compound & symmetry & case & theory & remark & result \\
\hline
alpha-quartz germanium(IV) oxide & No. 152 & Al_Ge defect, M_tot = 1 μ_B at q = 0, M_tot = 0 μ_B at q = -1 & r²SCAN & from an extrapolated curve; such barriers missed their lab check, and real ones can be far lower & classical capture barrier from the configuration-coordinate curves (hole capture at charge -1) 0.05 eV; Marcus capture barrier (hole capture at charge -1) 0.02 eV \\
cubic yttrium sesquioxide & No. 206 & Sb_Y defect, Y site type: 6 × O at mean 2.28 Å, spin polarization 1 μB at q = -3 and 0 μB at q = -4 & HSE06 & it has rearranged away from the named sites; one charge is never the lowest (negative U); the same atoms are lower as another defect; such barriers missed their lab check, and real ones can be far lower & classical capture barrier from the configuration-coordinate curves (electron capture at charge -3) 0.04 eV; Marcus capture barrier (electron capture at charge -3) 0.04 eV \\
wurtzite gallium mononitride & - & Al_Ga-Zn_Ga pair, M_tot = 1 μ_B at q = 0, M_tot = 0 μ_B at q = -1 & HSE06 & such barriers missed their lab check, and real ones can be far lower & classical capture barrier from the configuration-coordinate curves (electron capture at charge 0) 1.36 eV \\
cubic gallium monoarsenide & - & Si_As-V_Ga pair, M_tot = 0 μ_B at q = -2, M_tot = 1 μ_B at q = -3 & r²SCAN & the pair isn't bound at some charges; such barriers missed their lab check, and real ones can be far lower & classical capture barrier from the configuration-coordinate curves (electron capture at charge -2) 0.01 eV; Marcus capture barrier (electron capture at charge -2) 0.01 eV; Marcus capture barrier (hole capture at charge -3) 1.32 eV \\
InGaZnO4 & P2/m & interstitial F next to interstitial F, with its cations ordered, net spin 1 μB at charge -1 and 0 μB at charge -2, in a metastable form at charge -2 & HISS & one charge is never the lowest (negative U); such barriers missed their lab check, and real ones can be far lower & classical capture barrier from the configuration-coordinate curves (electron capture at charge -1) 0.01 eV; Marcus capture barrier (electron capture at charge -1) 0.01 eV; Marcus capture barrier (hole capture at charge -2) 0.17 eV \\
tetragonal strontium titanium trioxide & - & substitutional vanadium on the Ti site, M_tot = 0 μ_B at q = +1, M_tot = 1 μ_B at q = 0 & r²SCAN & the carrier changes its orbital on the way; depends on the cell's size; may include a distortion of the host itself; from an extrapolated curve; such barriers missed their lab check, and real ones can be far lower & classical capture barrier from the configuration-coordinate curves (electron capture at charge +1) 0.03 eV \\
4H-carborundum & No. 186 & Mg_Si-Ti_Si pair, Si_k–Si_k site pair, M(q = 0) = 2 μ_B, M(q = -1) = 1 μ_B & r²SCAN & the spin is unsure; from an extrapolated curve; such barriers missed their lab check, and real ones can be far lower & classical capture barrier from the configuration-coordinate curves (hole capture at charge -1) 0.04 eV \\
cubic boron nitride & - & B_i defect, M_tot = 0 μ_B at q = +3, M_tot = 1 μ_B at q = +2 & r²SCAN & one charge is never the lowest (negative U); one vibration describes it poorly; such barriers missed their lab check, and real ones can be far lower & classical capture barrier from the configuration-coordinate curves (hole capture at charge +2) 0.02 eV \\
bixbyite In2O3 & Ia-3 & Ag on In's site, on the In site with 6 O neighbours at a mean 2.18 Å, net spin 0 μB at charge +2 and 1 μB at charge +1 & HSE06 & a lower electronic state was found; the host also self-traps holes; such barriers missed their lab check, and real ones can be far lower & classical capture barrier from the configuration-coordinate curves (hole capture at charge +1) 0.05 eV; Marcus capture barrier (hole capture at charge +1) 0.05 eV \\
β-trisilicon tetranitride & - & Ti_Si-V_N pair, N site, CN = 3 (Si), d_avg = 1.73 Å, M = 0 μB (q = +3), 1 μB (q = +2), metastable at q = +3 & r²SCAN & one charge is never the lowest (negative U); one charge would lose its carrier to a band; such barriers missed their lab check, and real ones can be far lower & classical capture barrier from the configuration-coordinate curves (hole capture at charge +2) 0.52 eV \\
zinc-blende ZnSe & No. 216 & Fe_Zn defect, M_tot = 5 μ_B at q = +1, M_tot = 4 μ_B at q = 0 & HSE06 & such barriers missed their lab check, and real ones can be far lower & classical capture barrier from the configuration-coordinate curves (hole capture at charge 0) 0.00 eV; Marcus capture barrier (hole capture at charge 0) 0.00 eV \\
HfZrO4 & Pc & vacancy of O next to a vacancy of O, on the O site with 2 Hf + 2 Zr neighbours at a mean 2.19 Å and the O site with 2 Hf + 2 Zr neighbours at a mean 2.19 Å, net spin 1 μB at charge +1 and 0 μB at charge 0, in a metastable form at charge +1 & r²SCAN & such barriers missed their lab check, and real ones can be far lower & classical capture barrier from the configuration-coordinate curves (electron capture at charge +1) 0.14 eV; Marcus capture barrier (electron capture at charge +1) 0.14 eV \\